PBEsol ΔSCF on r2SCAN+rVV10 geometries gives a surface Hf atom (bonded to 7 O, and to Cl of the adsorbate; 1.5 Å below the adsorbate-free surface's top heavy atom) beside the adsorbed product of the step HfCl3* → HfCl2* + Cl* (earlier: HfCl4 dissociates at its bond to Cl) on bare monoclinic HfO2(-111) (coverage 0.76 per nm²) (remark: its lab check passed, but had no case like this; the product may have lower forms; less sure for a transition metal in a compound) a Hf 4f7/2 CLS relative to the substrate component of 0.03 eV.